Calculated properties

compound	system	functional	remark	0 K thermochemical limit for the reaction [eV]
gas-phase dissociative ionization e⁻ + SiCl2(OiPr) → SiCl(OiPr) + Cl⁺ + 2 e⁻	-	r²SCAN-D4//ωB97X-D3(BJ)	not checked against measurements	16.04
gas-phase ion-pair formation e⁻ + NsBu2 → CH3CH2CH(CH3)NC(CH3)CH2CH3⁺ + H⁻ + e⁻	parent molecule: di-sec-butylaminyl radical	CCSD(T)//ωB97X-D3(BJ)	not checked against measurements	8.58